BEEF-vdW run on LaTi2FeO6 [R3], neutral Ti-on-La antisite, 40-atom cell, from the pure elements (remark: doubtful: it includes the strain energy of another functional's geometry) finished: energy of formation = 2.2 eV